Computed values

compound; system; functional; remark; result
Lu-for-Mo substitution in a freestanding 2H-phase MoS2 monolayer; -; dielectric-dependent range-separated hybrid r2SCAN; such values missed their lab check; "(1+/0) CTL above the VBM 0.26 eV; (1+/0) CTL below the CBM 2.49 eV; position of the +1/0 defect transition level relative to E_vac -6.40 eV; (0/1-) CTL above the VBM 1.29 eV; (0/1-) CTL below the CBM 1.46 eV; position of the 0/-1 defect transition level relative to E_vac -5.37 eV"
gaseous Sc(NH2)(OEt)2; name: amidodiethoxoscandium; ωB97M-V//ωB97X-D3(BJ); -; "proportion of Sc 4s character in the extra electron's orbital in the optimised anion structure 38 %; proportion of Sc 3d character in the extra electron's orbital in the optimised anion structure 28 %; proportion of the additional electron's orbital in the relaxed negative ion not described by the free atoms' occupied shells 31 %; rms radius of the added electron's orbital at the anion equilibrium geometry 2.8 Å"
the aqueous cleavage of the Mo-N bond of MoO2(OH)-NHMoO2OH (a cluster model of the oxidised surface of a nitride of Mo) by H3PO4; 3 further explicit waters, etchant at 1 mol/L, an alternative to the lowest path found, a path on which the metal first binds the new group; ωB97M-V/C-PCM//B3LYP-D4; "this method missed its lab check; rough, as a constrained structure stands in for a saddle; the metal has fewer neighbors than in many solids, so may react far more easily than its film; the metal may hold too few waters; ωB97M-V's barriers on metals are below measured ones; forms with a further bridge, which can be much lower, were left out"; overall free-energy barrier ΔG‡ (25 °C, largest climb from the reactants or any earlier minimum) 33.5 kJ/mol
m-HfO2; silicon–lutetium defect pair (Si_Hf–Lu_Hf), charge 0, spin 1/2, about C1 symmetry, nucleus: Hf with 7 O at 2.02 to 2.32 Å, 2.11 Å from the atom with the most spin; HSE06; a lower, rearranged state exists; "net spin within the atom's Voronoi cell -0.002 electrons; d-orbital spin population in the atom's PAW sphere -0.002 electrons"
hydroxylated α-Al2O3(0001) slab carrying 15.3 bridging OH groups per square nanometer of surface; "Si atom (in a molecule with no bond to the surface; bonded to 2 H and 2 N) of intact adsorbed SiH2(NHtBu)2, coverage 0.73 per nm²"; r2SCAN ΔSCF on r2SCAN+rVV10 geometries; not checked against measurements; "core-level Si 2p3/2 binding-energy shift (relative to Si bonded to 2 H and 2 N in gaseous SiH2(NHtBu)2) -0.74 eV; initial-state part of the Si 2p3/2 shift (relative to Si bonded to 2 H and 2 N in gaseous SiH2(NHtBu)2) 0.05 eV; final-state (screening) part of the Si 2p3/2 shift (relative to Si bonded to 2 H and 2 N in gaseous SiH2(NHtBu)2) -0.79 eV"
Si/Ti-terminated TiSi(210) with one Ti atom 0.4 Å below the surface replaced by Sn; axes b < c < a, Sn relaxes off the site; rev-vdW-DF2; -; "height of the tin atom over the uppermost atoms of the pristine surface 0.87 Å; Δr(Sn) relative to the lattice site 1.31 Å; d_min(Sn–Si) 2.83 Å; d_min(Sn–Ti) 3.44 Å; Bader charge on Sn 0.38 e; maximum host-atom displacement Δr_max 0.16 Å"
oxygen monovacancy in the near-interface region of HfO2/SiO2 on (001) Si0.5Ge0.5 under Si-matched in-plane strain; 0.3 Å into the Si0.5Ge0.5 from interface 1, the upper (001) face of Si0.5Ge0.5 against SiO2, total charge 0, reaction: Si-Si + HF → Si-F + H-Si; RPBE; "one path at one site in one model; an end point may not be fully relaxed; not checked against measurements"; EFS relative to neutral site + HF(g) 0.25 eV
A-La2O3; substitutional yttrium impurity at the lanthanum site, charge -1, spin 1/2, about Cs symmetry, nucleus: La with 7 O at 2.37 to 2.90 Å, 3.73 Å from the atom with the most spin, mean of 2 alike; HSE06; "hardly checked against measurements for such a metal; the defect's images may have set the spin's place; the orbital term is left out, and may be large; the isotropic part lacks core polarization"; "lanthanum-139 principal hyperfine constant closest to zero -3.28 MHz; middle eigenvalue of the ¹³⁹La hyperfine interaction tensor (ordered by absolute value) -13.7 MHz; ¹³⁹La A-tensor principal component (largest in magnitude) -15.7 MHz"
transition state for the gas-phase protolysis reaction SnCl4 + PH3 → Sn(PH2)Cl3 + HCl; singlet path; ωB97X-D3(BJ); -; "length of the breaking Sn–Cl bond 2.75 Å; MBO of the breaking Sn–Cl bond 0.46; length of the breaking H–P bond 1.60 Å; MBO of the breaking H–P bond 0.57; bond-forming Sn···P distance 2.49 Å; MBO of the forming Sn–P bond 0.80"
α-cristobalite SiO2(101) with 4.9 single silanols per nm²; band of the antisymmetric deformation of CH3 bonded to N (12 modes per cell) at the reacting site before the step O-Mo(NMe2)3* → O-MoH(NMe2)2* + MeN=CH2 (earlier: Mo(NMe2)4 binds at O-H and loses NMe2 as HNMe2), 1.6 nm² cell; rev-vdW-DF2; not checked against measurements; IIR per cell (E ⊥ surface) 21 km/mol
wurtzite Zn0.67Mg0.33O with indium substituted on 4.17% of cation sites and a compensating cation-vacancy concentration of 2.08% of cation sites; stress-free, one quasi-random Zn29Mg16In2O48 cell, single domain; PBEsol; "not checked against measurements; functionals disagree widely"; piezoelectric coefficient e33 1.81 C/m2
SiH3Cl adsorbed on the Si-terminated TaSi2(10-12) surface precovered with 11.8 Si atoms/nm²; 1.53 nm² cell; rev-vdW-DF2; this method missed its lab check on clean surfaces; adsorption energy ΔE_ads (exothermic negative) -0.43 eV
an O vacancy with 2 N in place of 2 O beside it near the interface of amorphous HfO2 on amorphous InGa3Zn2O8; 0.7 Å into the amorphous InGa3Zn2O8 from interface 1; HISS; "one site in one model; a metastable level in HSE06; the glass itself may hold the carrier; involves a charge at which two N have bonded as N2 or its anion; the defect moves or rebonds away from this site; a nearby site is lower; a lower state of another sort isn't counted; includes a wider rearrangement of the stack; the same calculation in HSE06 missed its lab check"; thermodynamic charge-state transition energy (+6/+5) measured from the valence band top of amorphous InGa3Zn2O8 3.38 eV
substitutional Nb at a top-layer Al site of the Al/Ru-terminated RuAl(110) surface; -; r2SCAN+rVV10 on rescaled rev-vdW-DF2 geometries; "the same calculation in rev-vdW-DF2 missed its lab check on pure metals; the slab may have a lower magnetic state"; "Nb_Al defect formation energy with chemical potentials from solid Nb and solid Al 0.11 eV; E_seg (vs. equivalent site 4.2 Å deep, negative when this site is preferred) 0.33 eV"
a-In-Zn-O (cation ratio In:Zn = 5:1); "In atom (bonded to 5 O; 3.47 Å from the defect) at an O vacancy holding two H (charge 0; as two H on metals; the missing O was bonded to 3 In; nearest metals In at 1.8 Å, In at 2.3 Å, In at 2.4 Å, In at 3.1 Å and In at 3.3 Å)"; HSE06 on r2SCAN geometries; "such values missed their lab check, which had only other elements; a learned potential made the glass"; nuclear quadrupole interaction constant C_Q(¹¹⁵In) -139 MHz
a free-standing (001) film of 6 cation layers cut from monoclinic (P21/c) Hf0.5Zr0.5O2; Hf and Zr in alternate planes, 2×1 cell, bare, doped with 1 Si for Hf per 53 Å² cell, dopants in the second cation layer at the face with the lower vacuum level before doping; r2SCAN on r2SCAN+rVV10 geometries; not checked against measurements; "solution energy with α-cristobalite consumed and monoclinic HfO2 released 1.261 eV per Si; change in the vacuum-level step ΔE_vac due to doping (high-E_vac minus low-E_vac surface, labeled before doping) -0.07 eV"